compound & space group & case & theory & remark & result \\
\hline
α-quartz SiO2 & P3221 & interstitial Ir, net spin 0 μB at charge +3 and 1 μB at charge +2, in a metastable form at charge +2 & DD-r2SCAN & a lower electronic state was found; an unsure charge correction; such barriers missed their lab check, and real ones can be far lower & classical activation energy for hole capture at charge +2, from the CC diagram 0.00 eV; Marcus activation energy for hole capture by the defect in charge state +2 0.00 eV \\
gas-phase reaction SnF4(py) → SnF4 + pyridine & - & py: pyridine & CCSD(T)//PBE0-D3(BJ) & not checked against measurements & ΔH$_{diss}$(298 K) of the bond 125.1 kJ mol⁻¹ \\
clean (110) surface of molybdenum & - & bis(acetylacetonato)dioxomolybdenum adsorbed on a full inhibitor layer of acetic acid (bound by AcOH → C2H3O* + O* + ½ H2; 3.9 per nm²), less one molecule per cell,, cell footprint 1.54 nm² & rev-vdW-DF2//r2SCAN+rVV10 & not checked against measurements & molecular adsorption energy, E(surface + molecule) − E(surface) − E(molecule) -2.89 eV \\
cubic Nb & Im$\bar{3}$m & W diffusion via vacancies, replacing niobium, with a niobium-site vacancy as its partner & r²SCAN & - & q$_{Bader}$(W) at the transition state -0.81 e; magnetic moment of W at the transition state 0.0 μ_B; V$_{rel}$ (saddle point) -10.1 Å^3; shortest W-Nb interatomic distance at the saddle point 2.77 Å \\
a-HfO$_2$ with 6.7 F/nm² & - & reaction F* + BuSH → SBu* + HF (BuSH = butanethiol), cell footprint 1.19 nm² & HSE06-D3(BJ)//r2SCAN+rVV10 & r2SCAN+rVV10 missed its lab check on barriers; includes a rearrangement of the surface; one patch of a glass that a learned potential made; the slab has a lower form & activation barrier from the adsorbed state 1.38 eV \\
amorphous InGaZnO4 & - & Ga atom (bonded to 4 O at 1.80 to 1.90 Å), defect-free, quenched sample 8 & r2SCAN with semicore states & such values missed their lab check; a learned potential made the glass & ⁷¹Ga quadrupole coupling C_Q (eQV_zz/h) 24.5 MHz \\
gas-phase reaction e + AuBr$_3$ → AuBr$_2$ + Br⁺ + 2e & - & - & r2SCAN-D4//ωB97X-D3(BJ) & not checked against measurements; includes a large, rough spin-orbit shift & thermodynamic energy threshold E$_{thr}$ at 0 K 12.77 eV \\
interstitial H near the interfaces of HfO$_2$ over SiO$_2$ on Si(110) & - & 2.7 Å into the amorphous SiO2 from interface 4, the lower (110) face of Si against SiO2, bonded to 1 O at charge +1, bonded to 1 H at charge -1, Fermi level at the VBM of Si, against H2 molecules & r²SCAN & one site in one model; its depth differs with its charge; not checked against measurements & E$_f$ (q = +1) 0.61 eV \\
SiCl$_2$(a) → SiCl(a) + Cl(a) on Ti$_5$Si$_3$(0001)-Si/Ti & - & - & rev-vdW-DF2 & this method missed its lab check; the program warned about an electronic state; the barrier may be too low, as DFT didn't follow the whole path; the saddle is mainly another motion than the bond's breaking & E$_{TS}$ − E$_{IS}$, with the adsorbed reactant as initial state 0.64 eV; transition-state energy referenced to the vapour-phase reactant -2.96 eV \\
diamond cubic Si & - & defect pair of substitutional As and substitutional As, charge 0, atom: As with 3 Si at 2.35 Å, part of the defect & HSE06 ΔSCF on r2SCAN geometries & such values missed their lab check; one k-point can split like atoms by about 0.3 eV & As 3d XPS chemical shift vs. As on the Si site (q = +1) -1.50 eV \\
decomposition of adsorbed CH$_3$CH(CH$_2$)NC(CH$_3$)NC(CH$_2$)CH$_3$ to adsorbed CH$_3$C(CH$_2$)NC(CH$_3$)N and adsorbed CH$_3$CHCH$_2$ on the Cu(111) surface & - & - & RPBE//rev-vdW-DF2 & not checked against measurements & ΔE$_{rxn}$ (species adsorbed separately) -0.02 eV \\
TiN & Fm-3m & in biaxial tension in (111), equal strains in the plane, free along its normal & r²SCAN & - & out-of-plane strain at 0.8% biaxial strain -0.5 %; out-of-plane strain at 2% biaxial strain -1.3 %; out-of-plane strain at 4% biaxial strain -2.5 %; out-of-plane strain at 6% biaxial strain -3.7 %; out-of-plane strain at 8% biaxial strain -4.8 % \\
bare W(110) versus amorphous SiO2 with 4.1 OH per nm² & - & initial uptake of methoxo(methyl)bis(methylcyclopentadienyl)hafnium with no inhibitor, precursor at 10 Pa & transition-state theory on optB88-vdW//r2SCAN+rVV10 (no better than guessing on published processes) & r2SCAN+rVV10 missed its lab check on sticking probabilities; first steps on ideal surfaces, not a film's selectivity; one patch of a glass that a learned potential made; the reference surface relaxed to a lower form; the slab has a lower form; this approach missed its lab check on selectivity; uptake on W(110) may be too high & decadic logarithm of the uptake rate ratio r(W(110))/r(SiO$_2$) at 150 °C 0.0; decadic logarithm of the uptake rate ratio r(W(110))/r(SiO$_2$) at 250 °C 0.0; decadic logarithm of the uptake rate ratio r(W(110))/r(SiO$_2$) at 350 °C 0.1 \\
interstitial nitrogen beneath the stepped Ir(211) surface & - & areal nitrogen concentration 1.4 nm⁻², lowest-energy configuration with the atom 2.15–4.3 Å below the surface & rev-vdW-DF2 & - & frozen-host frequency of the lowest-lying of the three vibrational modes of the nitrogen atom 685 cm⁻¹; ν$_{mid}$(N) (middle of 3 modes, fixed host) 705 cm⁻¹; N local vibrational mode (LVM) frequency, highest of three, host frozen 750 cm⁻¹ \\
[Sr(C$_2$H$_6$O$_7$P$_2$)(H$_2$O)$_5$] in water & - & square antiprismatic, singlet, ligand bound by 1 alcohol OH and 2 phosphoryl O, protonated at coordinated alcohol O and phosphoryl O ×2; ligand, in any protonation state: 1-hydroxyethane-1,1-diphosphonate & ωB97M-V/SMD//B3LYP-D4 with no outer waters & - & intrinsic atomic orbital (IAO) charge of the Sr atom 1.77 e; intrinsic atomic orbital charge on the 1-hydroxyethane-1,1-diphosphonate ligand -1.86 e; average IAO charge per water ligand 0.02 e; max q$_{IAO}$(H) 0.429 e \\
zircon-type ZrSiO$_4$ & - & Si vacancy, charge -3, spin 1/2, about Cs symmetry, nucleus: Zr with 8 O at 1.91 to 2.37 Å, 4.52 Å from the atom with the most spin & PBEsol on HSE06 geometries & this charge is never the stable one; the isotropic part is numerically unsure by about 3 MHz; the isotropic part lacks core polarization & ⁹¹Zr isotropic hyperfine coupling constant -6.86 MHz \\
gas-phase dissociation AlCl(OEt) → AlCl + OEt & - & - & PBE0-D3(BJ)//ωB97X-D3(BJ) & not checked against measurements; a structure keeps a stray imaginary mode & bond dissociation energy D_0 2.73 eV \\
amorphous indium gallium zinc oxide with an atomic ratio of In:Ga:Zn = 10:1:1 & - & O atom (bonded to 4 In at 2.16 to 2.29 Å), melt-quench model no. 1, without defects & HSE06 on r2SCAN geometries & such values missed their lab check; a learned potential made the glass & nuclear quadrupole coupling constant C_Q of ¹⁷O -1.81 MHz \\
gas-phase reaction Te(OEt)2 + H2O → Te(OH)(OEt) + EtOH & - & - & transition-state theory on r2SCAN-D4//PBE0-D3(BJ) & not checked against measurements; the barrier from the reactants' complex may be much higher & log10 of the pseudo-first-order rate coefficient (s⁻¹) at 200 °C under 100 Pa of the co-reactant -2.3; log10 of the pseudo-first-order rate coefficient (s⁻¹) at 300 °C under 100 Pa of the co-reactant -1.5; log10 of the pseudo-first-order rate coefficient (s⁻¹) at 400 °C under 100 Pa of the co-reactant -0.9 \\
SiCl$_4$/β-Si$_3$N$_4$(10$\bar{1}$0) adsorption system, bare surface & - & associative (non-dissociative) adsorption at 0.76 nm⁻² & RPA+rSE@PBEsol//r2SCAN+rVV10 & not checked against measurements; at best metastable, as a reacted form is lower in r2SCAN+rVV10 & E$_{ads}$ (negative for stable adsorption) -0.73 eV \\
4H-SiC & P6$_3$mc & defect pair of N in an interstitial position and O in an interstitial position, 4H polytype, charge +1, Cs symmetry, local vibrational mode: the 2nd highest of 5 found about its light atoms & r²SCAN & - & fractional contribution to the mode kinetic energy from a C neighbour 1.45 Å away from the O of the defect 0.44; fraction of the mode's kinetic energy localized on the defect's O atom 0.26; fraction of the mode's kinetic energy localized on the defect's N atom 0.20; fractional contribution to the mode kinetic energy from a C neighbour 1.44 Å away from the N of the defect 0.02; fractional contribution to the mode kinetic energy from a Si neighbour 1.63 Å away from the N of the defect 0.02; vibration angle of the defect's O atom with respect to the c-axis 15 ° \\
isolated neutral Ar–Nb diatomic system & - & lowest-energy state found, with respect to the isolated atoms & scalar-relativistic Hartree-Fock & not checked against measurements & energy relative to the separated atoms at R = 1.2 Å 61.86 eV; energy relative to the separated atoms at R = 1.3 Å 43.47 eV; energy relative to the separated atoms at R = 1.4 Å 30.84 eV; energy relative to the separated atoms at R = 1.5 Å 21.84 eV; energy relative to the separated atoms at R = 1.6 Å 15.38 eV; energy relative to the separated atoms at R = 1.8 Å 7.447 eV \\
an isolated pair of neutral S and Cl atoms & - & lowest electronic state found, spin-unrestricted & scalar-relativistic r2SCAN & - & spin-squared expectation value ⟨S²⟩ at 0.45 Å 0.75; spin-squared expectation value ⟨S²⟩ at 0.5 Å 0.75; spin-squared expectation value ⟨S²⟩ at 0.6 Å 0.75; spin-squared expectation value ⟨S²⟩ at 0.7 Å 3.76; spin-squared expectation value ⟨S²⟩ at 0.8 Å 3.76; spin-squared expectation value ⟨S²⟩ at 0.9 Å 0.76 \\
Al5W & P6322 & 0.2 at.% excess Al & PBEsol + transition-state theory with r2SCAN vibrations & the same calculation in r2SCAN missed its lab check on diffusion in compounds; a lower path may exist & E$_a$(D$_f$.u., ∥ c, 300 °C) for net transport of whole formula units, non-tracer 4.99 eV; log10 of the mass-transport (not tracer) diffusion coefficient of whole formula units in cm²/s at 100 °C along the c axis -68.6; log10 of the mass-transport (not tracer) diffusion coefficient of whole formula units in cm²/s at 300 °C along the c axis -45.1; log10 of the mass-transport (not tracer) diffusion coefficient of whole formula units in cm²/s at 400 °C along the c axis -38.6 \\